BaPbZr2O6 in Pmm2, no. 25 ([001] axis strained uniaxially by -0.8%) was studied in DFT (PBE), where its effective mass of electrons equals 0.69 m_e. SrPbHfTiO6 in Pmmm, no. 47 was studied in DFT-LDA, where its effective mass of electrons equals 0.66 m_e. ScLuTa2O8 in Imm2, no. 44 was studied in LAK, where its effective mass of electrons equals 1.07 m_e. YGaAl6N8 in C2/m, no. 12 was studied in DFT (PBE), where its effective mass of electrons equals 0.51 m_e. CdGa2PbO6 in R-3 (at 3 GPa) was studied in GLLB-SC, where its effective mass of electrons equals 0.31 m_e. Within DFT (r2SCAN), GaBiO4 in P3121 (+1.5% biaxial strain in the (0001) plane) is found to have an effective mass of electrons of 0.44 m_e. YSc2InN4 in R3m, no. 160 ((0001) in-plane biaxial strain of -1.2%) was studied in DFT (r2SCAN), where its effective mass of electrons equals 0.42 m_e. Zn4SnGeSi2N8 in P1 was studied in vdW-DF-cx, where its effective mass of electrons equals 0.22 m_e.